First-principles data

Task: estimate the DFT (r2SCAN) result for C40 NbGe2 (spin-orbit: if heavy).
Answer: logarithmic moment ω_log of the Eliashberg spectral function at the r2SCAN level, after any spin-orbit correction 20.0 meV, London magnetic penetration depth of the defect-free crystal (r2SCAN plus any SOC correction) 76 nm, coherence length ξ of the defect-free superconductor from r2SCAN, with any correction for spin-orbit interaction 39 nm, relative width of the superconducting gap distribution on the Fermi surface in r2SCAN, with any spin-orbit coupling correction 21 % and λ⟨ω²⟩ (r2SCAN, with any SOC correction) 346 meV²

Task: estimate the DFT (r2SCAN) result for Cs2 Li1 O4 V1 [Cmc21].
Answer: crystallographic density D_x 4.25 g cm⁻³, ΔE vs. competing phases -28 meV per atom and E_coh 4.82 eV atom⁻¹

Q: What does DFT (r2SCAN) give for Ba3 Ir1 O9 Sc2 [Immm]?
A: The largest atomic magnetic moment is 1.10 μB, the saturation magnetisation μ_0M_s is 0.00 T and the lowest energy among non-FM spin configurations, referenced to FM is -38 meV per magnetic atom.

Task: estimate the r2SCANh result for Ag1 Au2 Na3 Se3 [P21/m].
Answer: calculated smallest valence-to-conduction band separation at the same k-point 2.84 eV, calculated band gap in the presence of spin-orbit coupling 2.30 eV, crystallographic density D_x 5.00 g cm⁻³ and ΔE vs. competing phases 38 meV per atom

Task: estimate the DFT (r2SCAN) result for the (111) surface of Mo2MnB2 [P4/mbm].
Answer: surface energy per unit area 3.38 J/m²

Task: estimate the r2SCAN+U+rVV10 result for Al1 Cu2 O3 [Pmmn].
Answer: min. optical phonon freq. 94 cm⁻¹

Task: estimate the DFT (r2SCAN) result for Bi1 Mn2 Te1 [P4/nmm].
Answer: crystallographic density D_x 6.38 g cm⁻³, ΔE vs. competing phases 160 meV per atom, E_coh 2.92 eV atom⁻¹ and electronic DOS g(E_F) 0.41 per eV per atom

Q: What does DFT (r2SCAN) give for Au2 Ca1 Na1 Sr1 [P42/mnm]?
A: The electrical resistivity due to phonon scattering at 300 K in the direction of highest conductivity, calculated with r²SCAN is 23.14 μΩ·cm, the maximum-to-minimum directional resistivity ratio from the r²SCAN functional is 1.27, the phonon-limited resistivity at 77 K from the Ziman formula (r2SCAN) is 5.81 μΩ·cm, the temperature coefficient of the phonon-limited resistivity at 300 K in r2SCAN is 0.343 % per K, the r2SCAN Drude scattering time τ at 300 K is 19.5 fs and the Drude plasma frequency calculated with r2SCAN is 3.06 eV.

Q: What does DFT (r2SCAN) give for the (112) facet of Be1 Ge1 N2 [P-4m2]?
A: The VBM depth below vacuum is 6.23 eV.

Task: estimate the HSEsol result for Al1 O6 Sc1 Te1 [P42nm].
Answer: heat of formation -2.46 eV atom⁻¹

Task: estimate the r2SCAN+U result for Ba3 Cr1 O5 [P4/ncc].
Answer: volume 17.4 Å3/atom

Q: What does hybrid DFT (HSE06) give for Hg2Ga4GeSiP8 [P-42m]?
A: The calculated VBM–CBM gap is 0.95 eV.

Q: What does DFT (r2SCAN) give for the (11-21) facet of Ga4 Li2 Mg1 [P63/mmc]?
A: The surface energy per unit area is 0.78 J/m².

Q: What does hybrid DFT (HSE06) give for Cs1 F6 Na1 Sn1 [Pbcn]?
A: The calculated smallest valence-to-conduction band separation at the same k-point is 7.84 eV.

Q: What does DFT (r2SCAN) give for the (100) facet of In3 O4 [Fd-3m]?
A: The work function is 3.60 eV.

Q: What does DFT (r2SCAN) give for KNaLiBaInTe3 [P3m1]?
A: The crystallographic density D_x is 3.88 g cm⁻³, the ΔE vs. competing phases is 112 meV per atom and the E_coh is 3.02 eV atom⁻¹.